α-strontium aluminate (temperature: 600, mass of: Sr, mass: 10.0) was studied in Boltzmann equation in r²SCAN, with Sr's mass set to 10, where its mean lattice thermal conductivity at 600 K by the Boltzmann equation in r2SCAN, with one element's mass changed equals 2.62 W/(m K), its lattice thermal conductivity in its best direction at 600 K by the Boltzmann equation in r2SCAN, with one element's mass changed equals 2.87 W/(m K), its lattice thermal conductivity in its worst direction at 600 K by the Boltzmann equation in r2SCAN, with one element's mass changed equals 2.36 W/(m K), its ratio of the best direction's lattice thermal conductivity to the worst's at 600 K by the Boltzmann equation in r2SCAN, with one element's mass changed equals 1.21, its mean lattice thermal conductivity with one isotope of each element at 600 K by the Boltzmann equation in r2SCAN, with one element's mass changed equals 2.62 W/(m K) and its mean width of the phonons, as a share of their frequency, at 600 K by the Boltzmann equation in r2SCAN, with one element's mass changed equals 4.88 %. Within Boltzmann equation in r²SCAN, with La's mass set to 30, La2PSi (Cmcm) (temperature: 600, mass of: La, mass: 30.0) (remark: without scattering by electrons; metallic, and in good metals electrons carry most of the heat; the lattice part leaves out scattering by electrons, so may be too high) is found to have a mean lattice thermal conductivity at 600 K by the Boltzmann equation in r2SCAN, with one element's mass changed of 8.00 W/(m K), a lattice thermal conductivity in its best direction at 600 K by the Boltzmann equation in r2SCAN, with one element's mass changed of 10.71 W/(m K), a lattice thermal conductivity in its worst direction at 600 K by the Boltzmann equation in r2SCAN, with one element's mass changed of 2.89 W/(m K), a ratio of the best direction's lattice thermal conductivity to the worst's at 600 K by the Boltzmann equation in r2SCAN, with one element's mass changed of 3.71, a mean lattice thermal conductivity with one isotope of each element at 600 K by the Boltzmann equation in r2SCAN, with one element's mass changed of 8.02 W/(m K) and a lattice thermal conductivity along a at 600 K by the Boltzmann equation in r2SCAN, with one element's mass changed of 10.71 W/(m K).